First-principles data

[SOGGA] PdRh₂ [I4/mmm, tetragonal], (100) face, t_film = 8.1 Å (remark: doubtful: it includes the strain energy of another functional's geometry): surface energy = 2.66 J/m²